Compound & Case & Theory & Remark & ¹⁷O quadrupolar coupling constant C_Q [MHz] & Asymmetry parameter η of the electric field gradient tensor \\
\hline
amorphous-phase InGaZnO₄ & O atom (bonded to 1 In, 1 Ga and 1 Zn; 3.32 Å from the defect) at an O vacancy (charge +2; the missing O was bonded to 1 In, 2 Ga and 1 Zn; nearest metals Ga at 2.3 Å, In at 2.4 Å, Ga at 2.5 Å, Ga at 2.8 Å and Zn at 2.9 Å) & r2SCAN meta-GGA & such values missed their lab check; a learned potential made the glass & 5.23 & 0.35 \\